Ge2V2Te5 (P-3m1, no. 164) by RPBE (remark: doubtful) → average DOS within approximately ±0.2 eV of the Fermi level 0.786 states/eV per atom